Calculated properties

Rb₄ZnSbCl₃ [P4/nmm] | HSE06 | net magnetic moment μ 0.00 Bohr magnetons per atom
BaPtC₃ [P6/mmm] | r2SCAN | decomposition energy (negative if stable) -13 meV per atom | DOS at the Fermi level 0.29 per eV per atom
Be3As2 [Pn-3m] | r²SCAN+rVV10 | formation energy from the elements 0.02 eV per atom
Li₃Pt₂Bi₂ [P4̄m2] | r2SCAN | calculated band gap E_g 0.00 eV
(SCl₂)(Br₂) [Pmmn] | DD-r²SCANH with spin-orbit coupling | calculated band gap E_g 2.13 eV
RbLaNb2O7 [Ima2] | PBEsol | formation energy from the elements -2.90 eV per atom
Li₂Ti₃Ag₄Cd [P4/mmm] | isotropic Eliashberg theory in r²SCAN | r2SCAN-based critical temperature within the isotropic Migdal–Eliashberg formalism 0.8 K
Cs₂ThI₆ [Fm3̄m], temperature: 300 | PET-OMat, anharmonic (SCPH), static frequency at 300 K (on a structure that the potential relaxed and DFT didn't) | static ω(Γ) of the lowest optical branch at T = 300 K (SCPH, MLIP) -7 cm-1
NaAlSiO₄ [I4̄] | r2SCAN | optical permittivity ε_opt 2.32 | wavenumber of the lowest optical phonon at the Γ point 122 cm-1 | top of the phonon spectrum at Γ with the LO–TO correction applied 1089 cm-1 | mean wavenumber of the polar vibrational modes 182 cm-1
NaSbTeO6 [P312] | r2SCAN | V/N 13.4 Å³ per atom
CoPS (cobalt phosphosulphide) [P2/m] | r2SCAN | density 5.01 g cm⁻³ | decomposition energy (negative if stable) 139 meV per atom | E_coh per atom 4.17 eV per atom | DOS at the Fermi level 0.19 per eV per atom [measured: CoPS (pyrite-type derivative, tetragonal): density = 5.08 g/cm³ (298 K, X-ray density)]
Zr₃S₄ [Pm3̄m] | r²SCAN+rVV10 | density 4.86 g cm⁻³ | E_coh per atom 6.07 eV per atom | DOS at the Fermi level 0.525 per eV per atom